DFT results

crystal & case & functional & remark & E$_{pen}$ through the adlayer (relative to the gas phase) [eV] \\
\hline
Ir(C2H4)2(acac) adsorbed on Ir(211) precovered with 7.7 CO per nm² & 1.82 nm² cell, acac: acetylacetonate & RPBE//rev-vdW-DF2 & a rough estimate, and no saddle; the path's top lies elsewhere & 3.64 \\